crystal  space group  functional  remark  calculated E_gap [eV]
MoCd8Hg3AsTe8Se3  P1  HSE06 hybrid DFT  -  0.73
Ba2HoInTe5  Cmc21  r2SCAN+rVV10  4f levels left out  1.05